DFT results

Si(110):H with one H on every top-layer Si atom, after uptake of 1.6 HF per nm², surface area of 1.25 nm² per cell by RPBE//r2SCAN+rVV10 (remark: a rebuilt layer, which a real surface needn't reach; r2SCAN+rVV10 missed its lab check on level shifts) -> vacuum potential energy step change from the unmodified surface, relative to the deep-slab potential 0.36 eV
hydroxylated monoclinic HfO2(-111), with 2.3 terminal OH and 2.3 bridging OH per nm², after adsorbing 0.8 HCl per nm², 1.31 nm² cell by r2SCAN+rVV10 -> vacuum potential energy step change from the unmodified surface, relative to the deep-slab potential 0.25 eV